When Ca2Zn4Al3Sn intermetallic (C222) is calculated with MACE-MPA-0 (machine-learned potential), the K0 is 53 GPa.

We ran PBEsol on Y2ZnMnO6 (C2/m) and found that its calculated maximum bandgap in the neighbourhood of the Fermi energy is 1.591 eV and its calculated gap between the highest occupied and lowest unoccupied levels is 1.591 eV.

We ran PBEsol on a Si-on-Al substitution in Pd2Al intermetallic (Pnma) (1 in 8) and found that its substitution energy E_sub is 0.3 eV.

We ran SCAN+rVV10 on the (100) surface of ScInN2 (Pmma) (11.3 Å film) and found that its conduction band minimum below the vacuum level is 4.0 eV.